compound & space group & case & theory & remark & result \\
\hline
hydroxylated α-Al2O3(0001) slab bearing 15.3 bridging OH per square nanometer of surface & - & band of the symmetric Si-C stretch of CH3 bonded to Si (one mode per cell) at the reacting site after the step O-H* + SiMe3Cl → O-SiMe3* + HCl, cell covering 1.4 square nanometres & HSE06-D3(BJ) & the product may have lower forms & ⟨d⟩ of the stretching bonds 1.881 Å \\
GaN & - & point defect Pt_Ga, charge +1, spin 1, about Cs symmetry, nucleus: N with 3 Ga at 1.94 to 1.99 Å and 1 Pt at 2.03 Å, 2.03 Å from the atom with the most spin, mean of 2 alike & r2SCAN on HSE06 geometries & the ground state is unsure & quadrupolar coupling constant CQ for nitrogen-14 1.97 MHz; N↑ − N↓ in the atom's Voronoi cell 0.240 electrons \\
gaseous GaMe(OEt) & - & name: ethoxo(methyl)gallium & binary-encounter-Bethe (BEB) theory on G0W0 levels//ωB97X-D3(BJ) & this method missed its lab check & peak total electron-impact ionisation cross-section 14.4 Å² \\
Rh(hfac)(CO) adsorbed on Rh(100) & - & hfac: hexafluoroacetylacetonate & rev-vdW-DF2 & this method missed its lab check & formation energy relative to Rh(s), CH4(g), H2O(g), HF(g) and H2(g) 9.12 eV \\
ligand-exchange reaction SiH(N(CH3)2)3 + Si2H6 → SiH2(N(CH3)2)2 + CH3N(CH3)SiH2SiH3 in the gas phase & - & - & transition-state theory with Eckart tunneling on r2SCAN-D4//ωB97X-D3(BJ) & not checked against measurements & base-10 logarithm of the limiting high-pressure rate constant k∞ in cm³ molecule⁻¹ s⁻¹ at 100 °C -29.2; base-10 logarithm of the limiting high-pressure rate constant k∞ in cm³ molecule⁻¹ s⁻¹ at 200 °C -26.4; base-10 logarithm of the limiting high-pressure rate constant k∞ in cm³ molecule⁻¹ s⁻¹ at 300 °C -24.5; base-10 logarithm of the limiting high-pressure rate constant k∞ in cm³ molecule⁻¹ s⁻¹ at 400 °C -23.1 \\
α-quartz SiO2 & - & Sn_Si–Hf_Si center, -1 charge state, S = 1/2, symmetry close to C1 & r2SCAN on HSE06 geometries & a lower, rearranged state exists & summed spin population Σρ(Hf) 0.00 electrons; summed spin population Σρ(O) 0.53 electrons; summed spin population Σρ(Si) 0.01 electrons; summed spin population Σρ(Sn) 0.45 electrons \\
B substituting for Si at the Σ9 (221)[1-10] symmetric tilt grain boundary in diamond-cubic Si & - & substituting on the most compressed Si site, charge -1, one solute atom per 1.33 nm² & DFT (r2SCAN) & not checked against measurements; no finite-size charge correction & energy change on moving the solute from a substitutional site in bulk Si to the segregation site -0.18 eV \\
reactant complex of the gas-phase ligand exchange TiHCpCl2 + BH3 → TiH2CpCl + BH2Cl & - & S = 0 & ωB97M-V//ωB97X-D3(BJ) & not checked against measurements & enthalpy relative to the separated reactants at 298 K -145.3 kJ mol⁻¹ \\
F dopant at the O site of amorphous In-Zn-O with cation ratio In:Zn = 1:3 & - & O site with initial bond lengths O–Zn 1.95, 1.99, 2.04 Å and O–In 2.08 Å, Fermi level at the CBM, chemical potentials from ½F2 and ½O2 & HISS & a learned potential made the glass; not checked against measurements; one site in one model; may include the glass's own relaxation; includes a lasting rearrangement of the glass & defect formation energy E^f[X^q] for q = +1 -1.59 eV \\
CH3CH(CH3)NCHCHNC(CH3)CH3 adsorbed on Ni(111) & - & - & rev-vdW-DF2 & - & Bader net charge Q_ads -0.41 e; change in work function due to adsorption of one adsorbate per 1.32 nm² -1.48 eV; highest harmonic wavenumber of the adsorbate 3046 cm^-1 \\
free monolayer of h-BN & - & one impact of a neutral 50 eV Ar atom, incident at 75° from the normal, on a line that passes 1.94 Å from N at the top and 1.56 Å from B at the top, slab at 0 K & r2SCAN molecular dynamics & one trajectory, not a mean & kinetic energy of all atoms neither sputtered nor reflected at the end of the run (181 fs) 2.11 eV; potential energy change at the end of the simulation (181 fs) 1.94 eV; cumulative energy removed by heat-bath damping at the end of the run (t = 181 fs) 0.22 eV \\
monoclinic HfO2 & - & Ti_Hf–Lu_Hf center, charge +2, spin 3/2, about C1 symmetry, nucleus: O with 1 Ti at 1.83 Å, 1 Lu at 2.27 Å and 1 Hf at 2.32 Å, 2.55 Å from the atom with the most spin & hybrid DFT (HSE06) & - & ¹⁷O principal hyperfine coupling constant (smallest in magnitude) -0.44 MHz; ¹⁷O principal hyperfine coupling constant (middle by magnitude) -14.9 MHz; largest-magnitude principal value of the ¹⁷O hyperfine tensor -19.2 MHz; core-polarization contribution to the ¹⁷O isotropic hyperfine coupling constant 9.44 MHz \\
GaAs & - & Si_Ga–Mg_Ga center, charge 0, Cs symmetry, local vibrational mode: the 4th highest of 6 & DFT (r2SCAN) & - & Δω_harm (²⁴Mg → ²⁶Mg at the defect Mg) -9.9 cm^-1 \\
SnSSe/PtSe2 heterobilayer (SnSSe on top, ordered Se-Sn-S from the bottom) at the midpoint between the AbC AbC and AbC BcA stackings & - & stacking notation starts at the bottom, capitals mark anions, common in-plane lattice imposed on the layers & optB86b-vdW & not checked against measurements; sensitive to the choice of valence shells & relative energy with respect to AbC AbC stacking 21.84 meV per unit cell; vertical separation between the closest atomic planes of neighboring layers 3.035 Å \\
amorphous InGaZnO4 & - & O vacancy holding one H (charge 0; as H on metal; the missing O was bonded to 1 Ga and 2 Zn; nearest metals Zn at 1.9 Å, Ga at 1.9 Å, Zn at 2.2 Å, Ga at 2.8 Å and Zn at 2.9 Å) & hybrid DFT (HSE06) & not checked against measurements; a learned potential made the glass; the structure isn't a minimum in HSE06 & energy relative to the average of the two neighboring charge states (positive if this form is never stable) 1.63 eV \\
rutile GeO2 & P42/mnm, No. 136 & point defect Mo_Ge, charge +1, spin 1/2, about D2h symmetry, nucleus: O with 3 Ge at 1.85 to 1.92 Å, 4.5 Å from the atom with the most spin, mean of 4 alike & r2SCAN on HSE06 geometries & - & eQV_zz/h at the ¹⁷O nucleus 7.73 MHz; N↑ − N↓ in the atom's Voronoi cell 0.002 electrons \\
reaction TiI* → Ti* + I* on Al-terminated γ-TiAl(110) precovered with 17.5 Al per nm² & - & 1.37 nm² of surface per periodic cell & harmonic transition-state theory on rev-vdW-DF2 & this method missed its lab check on clean surfaces' barriers & log10 of the forward rate coefficient in s⁻¹ at 200 °C 2.4; log10 of the forward rate coefficient in s⁻¹ at 300 °C 4.1; log10 of the forward rate coefficient in s⁻¹ at 400 °C 5.3; log10 of the reverse rate constant in s⁻¹ at 300 °C, per site at unit coverages 9.8 \\
ZnO & - & N_O–Ag_Zn center, charge 0, C1 symmetry, atom: the defect's N, with 3 Zn and 1 Ag as neighbours & DFT (r2SCAN) & - & Einstein frequency along the stiffest axis (all other atoms fixed) 539 cm^-1; Einstein wavenumber along the intermediate principal axis (all other atoms fixed) 457 cm^-1; Einstein-oscillator wavenumber ν̃_E for one atom vibrating along its axis of smallest force constant in an otherwise rigid lattice 432 cm^-1; highest local vibrational mode (LVM) frequency with only this atom allowed to move (72-site supercell, single-k-point sampling) 542 cm^-1 \\
unpassivated Ge(100) p(2×2) surface with buckled dimers & - & reaction MgCp2 → Mg(C5H5)* + C5H5* (dissociative adsorption), cell cross-section 1.28 nm² parallel to the surface & rev-vdW-DF2//r2SCAN+rVV10 & r2SCAN+rVV10 missed its lab check on barriers & activation energy from an intermediate 0.60 eV; ΔE‡ measured from the infinitely separated reactants -0.50 eV; backward barrier from an intermediate 0.37 eV; overall barrier height, largest energy difference between any state and a later, higher one 0.60 eV \\
single Bi adatom, θ-TaN(0001) with full NH coverage in place of the next N & - & - & rev-vdW-DF2 & it has partly or wholly broken a bond of the surface; an idealized termination & shortest adatom–H bond length at the global-minimum site 1.85 Å; height h at the preferred adsorption site, above the top atom of the clean surface 1.09 Å; Bader charge at the most stable site 0.68 e; size of the adatom's Hirshfeld spin moment at its lowest-energy binding site 0.23 Bohr magnetons \\
rupture of the Si–Br bond of the post-halogen-etch silicon model cluster Si(SiH3)3–Br by HF(aq) & - & 1 extra explicit H2O, etchant concentration 1 mol/L, stepwise via adduct & ωB97M-V/SMD//B3LYP-D4 & this method missed its lab check; no saddle was found, so a constrained structure stands in for it & ΔE_elec of the Si–Br bond-breaking transition state TS2 vs. separated reactants -26.6 kJ mol⁻¹ \\
4H-SiC & - & point defect Se_C, 4H polytype, charge +1, spin 1/2, on the hexagonal site of C, about Cs symmetry, nucleus: Se with 4 Si at 2.24 to 2.35 Å, part of the defect, 2.35 Å from the atom with the most spin & DD-PBE0 on HSE06 geometries & the isotropic part lacks core polarization & isotropic ⁷⁷Se hyperfine coupling constant 290 MHz; anisotropic ⁷⁷Se hyperfine coupling constant b (A∥ = a + 2b) 6.60 MHz \\
amorphous ternary oxide containing indium and zinc in a mole ratio of 1 to 2 & - & Zn atom (bonded to 3 O; to 4 O without the defect; 1.63 Å from the defect) at an O vacancy (charge 0; the missing O was bonded to 4 Zn; nearest metals Zn at 1.4 Å, Zn at 1.6 Å, Zn at 1.7 Å, Zn at 2.3 Å and Zn at 3.1 Å) & DFT (r2SCAN) & not checked against measurements; a learned potential made the glass; with the core hole its sign may differ & Zn 1s XPS binding energy shift (initial-state approximation) referenced to the mean of all Zn sites in the defect-free film 0.73 eV; initial-state ΔBE(Zn 1s) vs. the same atom without the defect 0.81 eV \\
short-circuited TiN(111)/Al0.67Sc0.33N(0001)/TiN(111) capacitor with a wurtzite film and Ti-terminated electrodes & - & 8 cation planes thick, ordered alloy with zigzag chains of the rarer cation, rock-salt TiN strained to fit the film, abrupt single-domain model, with Sc in place of all the outermost cations at its top interface & LDA on r2SCAN+rVV10 geometries & not checked against measurements; the electrode is strained by up to 5.6% & energy of the up-polarized state relative to the down-polarized state 0.43 J/m2 \\
H2 adsorbed on Ru/Si-terminated CsCl-type RuSi(110) precovered with 6.2 P per nm² & - & 0.97 nm² cell & RPBE//rev-vdW-DF2 & the same calculation in rev-vdW-DF2 missed its lab check on clean surfaces & energy of adsorption (negative = exothermic) 0.04 eV \\
a free-standing (111) film of 2 cation layers cut from polar orthorhombic (Pca21) Hf0.5Zr0.5O2 & - & polar axis c, Hf and Zr in alternate planes, with 4 H2O taken up on each face and 1 × (H⁺ taken off on the positive face and H⁺ added on the negative face) per 45 Å² cell & one-shot HSE06 on r2SCAN+rVV10 orbitals and geometries & not checked against measurements; some molecules are loosely bound and turn easily; sensitive to the arrangement of H; the k-mesh can miss a band edge & electron affinity (EA) on the face with positive polarisation charge 1.22 eV \\
MoC & P-6m2 & Ag migration by the vacancy mechanism, on C's site, paired with a vacancy of C & DFT (r2SCAN) & not checked against measurements; an upper bound; activation energies built on it missed their lab check & activation energy for migration within the (001) plane 2.94 eV; upper bound on the barrier to 3D long-range migration, Em 4.45 eV; highest transition-state energy among the impurity hops, referenced to the ground-state impurity–vacancy complex 1.59 eV \\
CH3NHC* on Co/Si-terminated CoSi2(110) & - & - & rev-vdW-DF2 & this method missed its lab check & E_f [CH4(g)/NH3(g)/H2(g) reference] 2.16 eV \\
a-In–Ga–Zn–O with cation ratio In:Ga:Zn = 3:1:1 & - & Zn atom (bonded to 4 O; 3.32 Å from the defect) at an O vacancy with one H 2.1 Å away (charge -1; as H on metal; the missing O was bonded to 1 In and 3 Zn; the metals nearest to the vacant site are Zn at 1.6 Å, Zn at 1.9 Å, In at 2.0 Å, Zn at 2.7 Å and Zn at 3.3 Å) & LAK on r2SCAN geometries & such values missed their lab check; a learned potential made the glass; it may ionize in a larger cell; metals trap two of the electrons, and in HSE06 such forms are almost never as stable as charge +1 & QCC C_Q for Zn-67 -12.7 MHz \\
gas-phase proton-transfer reaction WF6 + CH3SH → W(CH3S)F5 + HF & - & - & PW6B95-D3(BJ)//ωB97X-D3(BJ) & the same calculation in ωB97M-V missed its lab check on transition metals' reaction enthalpies & molar reaction enthalpy ΔrH at T = 298 K 56.1 kJ mol⁻¹ \\
splitting of surface-bound HI into hydrogen and iodine adatoms on the (0001) face of ruthenium precovered with 6.9 chlorine atoms per square nanometer & - & 1.02 nm² of surface per periodic cell & r2SCAN+rVV10//rev-vdW-DF2 & the same calculation in rev-vdW-DF2 missed its lab check on clean surfaces' barriers; the clean surface's value is doubtful & ΔΔE_TS (covered − clean, each vs. gas phase) 0.70 eV \\
molybdenite (MoS2) & P63/mmc, No. 194 & Ta_Mo–F_S center, 2H polytype, at the measured lattice, charge 0, atom: S with 2 Mo at 2.41 to 2.42 Å and 1 Ta at 2.43 Å, 2.4 Å from the defect & r2SCAN ΔSCF & such values missed their lab check, which had only other elements & S 2p core-electron binding energy shift (ΔCEBE) relative to the pristine lattice -0.19 eV; initial-state contribution to the S 2p core-level shift relative to the perfect crystal -0.28 eV; final-state relaxation contribution to the S 2p BE shift from the perfect-lattice value 0.09 eV \\